First-principles data

Interstitial Pt in 3C-SiC (F-43m) (charge +2, no free-carrier scattering, 1e20 defects/cm³) was studied in PBEsol (partly with r²SCAN force constants) + T-matrix and Boltzmann transport (remark: the same calculation in r2SCAN missed its lab check on dopants that give free carriers; the defect's scattering is probably a little low; may not be converged in the phonon mesh; from a small supercell, whose images affect the defect strongly), where its κ_L (300 K, boundary MFP 20 nm) equals 26.1 W/m·K, its κ_L (300 K, boundary MFP 100 nm) equals 50.4 W/m·K and its κ_L (300 K, boundary MFP 1000 nm) equals 71.4 W/m·K.
Within r²SCAN on HSE06 geometries, a Sc–W defect pair (Sc_{Hf}–W_{Hf}) in ordered Hf0.5Zr0.5O2 (Pc, monoclinic) (polar orthorhombic phase, Hf and Zr in alternate (001) planes, charge 0, spin 1/2, about C1 symmetry, nucleus: O with 1 W at 1.96 Å, 2 Zr at 2.13 to 2.23 Å and 1 Sc at 2.49 Å, 1.96 Å from the atom with the most spin) is found to have a C_Q(¹⁷O) of -2.46 MHz and a site spin magnetisation (Voronoi-cell integration) of 0.023 electrons.
Within LAK on r²SCAN geometries, cubic In2O3 (Ia-3) doped with 1.9×10²¹ cm⁻³ B (6.25% of the In sites) (periodic supercell, dopant charge state q = 0, site next to 6 O, undoped r2SCAN cell parameters, site point group 1, SOC not included) (remark: not checked against measurements; another form is close in energy, and other methods may prefer it) is found to have a doping-induced shift of the lowest VBM-derived level of -0.006 eV, a Bloch spectral weight of the lowest level of the split VBM of 17 %, a shift caused by doping in the second lowest of the levels split from the top of the valence band of 0.076 eV, a Bloch spectral weight of the second level of the split VBM in order of increasing energy of 37 %, a shift upon doping of the third-lowest split VB-edge level of 0.337 eV and a spectral weight of the third-lowest VBM-derived level of 8 %.
Within RPBE, Cl diffusion along the Σ7(321)[-111] STGB in fcc Cu (remark: the same calculation in r2SCAN missed its lab check) is found to have a [-111] diffusion activation energy, migration plus any defect formation of 0.87 eV and a [1-45] diffusion activation energy, migration plus any defect formation of 0.87 eV.